Simulation summary

Crystal & System & Theory & Remark & C44 [GPa] & C55 [GPa] & C66 [GPa] \\
\hline
oxygen-deficient, strontium-doped ZrO$_2$ in the polar Pca21 structure (compensating vacancies on 3.12% of O sites, dopants on 6.25% of cation sites and filling adjacent cation layers one by one along the c axis) & 0 GPa, relaxed Zr$_{30}$Sr$_2$O$_{62}$ supercell, single domain, 1-axis on the long axis, 3-axis on the polarization vector as defined from cubic fluorite & r2SCAN meta-GGA & not checked against measurements & 72 & 63 & 92 \\
polar orthorhombic (Pca21) HfO2 with Ce on 12.5% of the cation sites & (111) film at -2% biaxial strain, one quasi-random Hf28Ce4O64 cell, single domain, axis 1 the long one and 3 along the polarization as counted from fluorite & r2SCAN+rVV10 & not checked against measurements & 93 & 94 & 132 \\